First-principles data

formula & symmetry & case & functional & remark & surface energy γ [J/m^2] \\
\hline
monoclinic YZr$_3$N$_5$ & Cm, no. 8 & (010) slab & r2SCAN meta-GGA & - & 2.23 \\
Mg4Zn7O11 & Cc & (201) surface & r2SCAN meta-GGA & may be polar & 1.49 \\
Ni2CuGe3 & P63/mcm & (10-10) surface & r2SCAN meta-GGA & - & 1.26 \\
Ba2Sr6Hf2Sn2O14SeS & C2 & (001) surface & r2SCAN meta-GGA & - & 0.50 \\
orthorhombic Mn$_6$B$_5$C & Amm2, no. 38 & (100) slab & r2SCAN meta-GGA & - & 2.28 \\
orthorhombic Sr$_3$ONF & Imm2, no. 44 & (105) slab & r2SCAN meta-GGA & may be polar & 0.62 \\
tetragonal Sr$_4$Bi$_2$O & I4mm, no. 107 & (103) slab & r²SCAN+rVV10 & may be polar & 0.82 \\
orthorhombic Nb$_8$Si$_{11}$As$_5$ & Amm2, no. 38 & (001) slab & r2SCAN meta-GGA & - & 0.86 \\
monoclinic MgNiP$_2$S$_6$ & P2$_1$, no. 4 & (010) slab & r²SCAN+rVV10 & - & 0.14 \\
tetragonal MgCdZnF$_6$ & P4$_2$nm, no. 102 & (100) slab & r2SCAN meta-GGA & - & 0.66 \\
hexagonal Hf$_2$Sn & P6$_3$/mmc, no. 194 & (21$\bar{3}$0) slab & r2SCAN meta-GGA & - & 1.50 \\
monoclinic SrLaScHfO$_6$ & Pc, no. 7 & (010) slab & r2SCAN meta-GGA & - & 1.30 \\
orthorhombic TaW$_2$Co$_2$NiB$_3$ & Pnma, no. 62 & (021) slab, spin-paired calculation & r2SCAN meta-GGA & - & 3.90 \\
(NH4)3KSn4F12 & P1 & (100) surface & r2SCAN meta-GGA & - & 0.23 \\
orthorhombic Zr$_2$VAl$_3$ & Cmcm, no. 63 & (001) slab & r2SCAN meta-GGA & - & 1.93 \\
monoclinic SrCaMgTeO$_6$ & Pc, no. 7 & (11$\bar{3}$) slab & r2SCAN meta-GGA & - & 1.44 \\
orthorhombic K$_4$SiSe$_2$S$_2$ & P2$_1$2$_1$2, no. 18 & (110) slab & r²SCAN+rVV10 & - & 0.29 \\
trigonal Be$_6$BN$_4$ & P3m1, no. 156 & (11$\bar{2}$0) slab & r2SCAN meta-GGA & - & 1.45 \\
BaV2O6 & C222 & (110) surface & r2SCAN meta-GGA & perhaps lowered by a distortion & 0.61 \\
hexagonal LiZr$_2$O$_3$ & P6$_3$/mcm, no. 193 & (11$\bar{2}$1) slab & r2SCAN meta-GGA & may be polar & 1.69 \\
Ta3NbNi2 & Cmmm & (010) surface, no spin & r2SCAN meta-GGA & - & 2.89 \\
Cs3Al12O5N9 & P-42m & (001) surface & r²SCAN+rVV10 & - & 0.07 \\
LaGe2 & P6/mmm & (11-22) surface & r²SCAN+rVV10 & - & 0.76 \\
hexagonal Ti$_2$ZnO & P6$_3$/mmc, no. 194 & (10$\bar{1}$2) slab & r2SCAN meta-GGA & - & 1.66 \\